Ba3Rh6PtB2 (R-3m) / r2SCAN meta-GGA / reflectivity (450 nm) 43 % / reflectivity (550 nm) 47 % / reflectivity (633 nm) 51 % / reflectivity (650 nm) 52 %
TiVAl6 (P4/mmm) / r2SCAN meta-GGA / reflectivity (450 nm) 53 % / reflectivity (550 nm) 56 % / reflectivity (633 nm) 52 % / reflectivity (650 nm) 51 %
NbRhSi (Pnma) / r2SCAN meta-GGA / reflectivity (450 nm) 53 % / reflectivity (550 nm) 55 % / reflectivity (633 nm) 58 % / reflectivity (650 nm) 58 %
BaGa2Sn (Pnma) / r2SCAN meta-GGA / reflectivity (450 nm) 57 % / reflectivity (550 nm) 56 % / reflectivity (633 nm) 58 % / reflectivity (650 nm) 58 %
Zr (P63/mmc) / r2SCAN meta-GGA / reflectivity (450 nm) 56 % / reflectivity (550 nm) 55 % / reflectivity (633 nm) 57 % / reflectivity (650 nm) 58 %
CaYPt4 (F-43m) / r2SCAN meta-GGA / reflectivity (450 nm) 59 % / reflectivity (550 nm) 57 % / reflectivity (633 nm) 52 % / reflectivity (650 nm) 51 %
SrNi2Sb2 (P4/nmm) / r2SCAN meta-GGA / reflectivity (450 nm) 31 % / reflectivity (550 nm) 36 % / reflectivity (633 nm) 45 % / reflectivity (650 nm) 47 %
Ti2RhPd (I4/mmm) / r2SCAN meta-GGA / reflectivity (450 nm) 48 % / reflectivity (550 nm) 48 % / reflectivity (633 nm) 55 % / reflectivity (650 nm) 57 %
BaNi2Sb2 (C2/m) / r2SCAN meta-GGA / reflectivity (450 nm) 31 % / reflectivity (550 nm) 33 % / reflectivity (633 nm) 47 % / reflectivity (650 nm) 50 %
HfZrC (P3m1) / r2SCAN meta-GGA / reflectivity (450 nm) 36 % / reflectivity (550 nm) 33 % / reflectivity (633 nm) 46 % / reflectivity (650 nm) 45 %
MgAgBi (R3m) / r2SCAN+rVV10 / reflectivity (450 nm) 55 % / reflectivity (550 nm) 55 % / reflectivity (633 nm) 57 % / reflectivity (650 nm) 57 %
Y2PdGe3 (Pmm2) / r2SCAN meta-GGA / reflectivity (450 nm) 49 % / reflectivity (550 nm) 50 % / reflectivity (633 nm) 53 % / reflectivity (650 nm) 54 %
Mn2VGa (Fm-3m) / r2SCAN meta-GGA / reflectivity (450 nm) 49 % / reflectivity (550 nm) 47 % / reflectivity (633 nm) 47 % / reflectivity (650 nm) 49 %
TiRuGa (I4mm) / r2SCAN meta-GGA / reflectivity (450 nm) 52 % / reflectivity (550 nm) 49 % / reflectivity (633 nm) 49 % / reflectivity (650 nm) 49 %
Sc4RhPd2 (Cmmm) / r2SCAN meta-GGA / reflectivity (450 nm) 33 % / reflectivity (550 nm) 47 % / reflectivity (633 nm) 57 % / reflectivity (650 nm) 58 %
Nb4WMo5 (P4/mmm) / r2SCAN meta-GGA / reflectivity (450 nm) 57 % / reflectivity (550 nm) 55 % / reflectivity (633 nm) 58 % / reflectivity (650 nm) 60 %
Zr3TiSb2P2 (P3m1) / r2SCAN meta-GGA / reflectivity (450 nm) 46 % / reflectivity (550 nm) 47 % / reflectivity (633 nm) 47 % / reflectivity (650 nm) 47 %
SrPd2Si2 (P4/nmm) / r2SCAN meta-GGA / reflectivity (450 nm) 54 % / reflectivity (550 nm) 66 % / reflectivity (633 nm) 73 % / reflectivity (650 nm) 74 %
Sc7Sn3N2 (I4/mmm) / r2SCAN meta-GGA / reflectivity (450 nm) 40 % / reflectivity (550 nm) 43 % / reflectivity (633 nm) 46 % / reflectivity (650 nm) 46 %
ScRhGaAl4 (P4/mmm) / r2SCAN meta-GGA / reflectivity (450 nm) 50 % / reflectivity (550 nm) 52 % / reflectivity (633 nm) 53 % / reflectivity (650 nm) 53 %
NbNiGe (Pnma) / r2SCAN meta-GGA / reflectivity (450 nm) 50 % / reflectivity (550 nm) 53 % / reflectivity (633 nm) 51 % / reflectivity (650 nm) 52 %
HfNb5C4 (C2/m) / r2SCAN meta-GGA / reflectivity (450 nm) 45 % / reflectivity (550 nm) 50 % / reflectivity (633 nm) 52 % / reflectivity (650 nm) 52 %
Y3Au2Al7 (Cmmm) / r2SCAN meta-GGA / reflectivity (450 nm) 51 % / reflectivity (550 nm) 52 % / reflectivity (633 nm) 50 % / reflectivity (650 nm) 51 %
Sr6Ag5Ga (Immm) / r2SCAN meta-GGA / reflectivity (450 nm) 50 % / reflectivity (550 nm) 40 % / reflectivity (633 nm) 41 % / reflectivity (650 nm) 43 %
Ca5Mg4Ag (P4/mmm) / r2SCAN meta-GGA / reflectivity (450 nm) 57 % / reflectivity (550 nm) 56 % / reflectivity (633 nm) 59 % / reflectivity (650 nm) 60 %
Ru2VGe (Fm-3m) / r2SCAN meta-GGA / reflectivity (450 nm) 58 % / reflectivity (550 nm) 58 % / reflectivity (633 nm) 55 % / reflectivity (650 nm) 54 %
ZrInSb (P4/nmm) / r2SCAN+rVV10 / reflectivity (450 nm) 60 % / reflectivity (550 nm) 58 % / reflectivity (633 nm) 64 % / reflectivity (650 nm) 63 %
Lu2Sc3S6 (C2/m) / r2SCAN meta-GGA / reflectivity (450 nm) 11 % / reflectivity (550 nm) 8 % / reflectivity (633 nm) 24 % / reflectivity (650 nm) 29 %
Y2IrCuGa4 (Amm2) / r2SCAN meta-GGA / reflectivity (450 nm) 46 % / reflectivity (550 nm) 52 % / reflectivity (633 nm) 53 % / reflectivity (650 nm) 54 %
La4CuGa (P21/m) / r2SCAN meta-GGA / reflectivity (450 nm) 60 % / reflectivity (550 nm) 66 % / reflectivity (633 nm) 66 % / reflectivity (650 nm) 66 %
La2IrPd3Ge4 (P4mm) / r2SCAN meta-GGA / reflectivity (450 nm) 36 % / reflectivity (550 nm) 40 % / reflectivity (633 nm) 54 % / reflectivity (650 nm) 55 %
Zr2NiAl2 (C2/c) / r2SCAN meta-GGA / reflectivity (450 nm) 47 % / reflectivity (550 nm) 45 % / reflectivity (633 nm) 48 % / reflectivity (650 nm) 49 %